First-principles data

an As dangling bond (backed by two Ga and one In) near the interface of Al2O3 on In0.5Ga0.5As(110), 1.0 Å into the In0.5Ga0.5As from interface 1, the upper (110) face of In0.5Ga0.5As against Al2O3, total charge 0, reaction: As• + H2O → As-OH + H / r2SCAN+rVV10 (remark: one path at one site in one model; the released atom ends up bonded, not free; an end point may not be fully relaxed; more than one step, with one saddle converged; not checked against measurements) / energy at the top of the minimum-energy path relative to the unreacted neutral dangling bond and isolated H₂O: 0.99 eV
a Si dangling bond (backed by three Si) near the interface of HfO2 on Si(001), 0.7 Å into the Si from interface 2, the lower (001) face of Si against HfO2, total charge 0, reaction: Si• + H2O → Si-OH + H / HISS (remark: one path at one site in one model; the bonds that change differ from those named; the released atom ends up bonded, not free; only one step of a longer route, starting from an intermediate; not checked against measurements) / energy at the top of the minimum-energy path relative to the unreacted neutral dangling bond and isolated H₂O: -0.42 eV / energy of the final state with respect to the neutral dangling bond plus free H₂O: -2.31 eV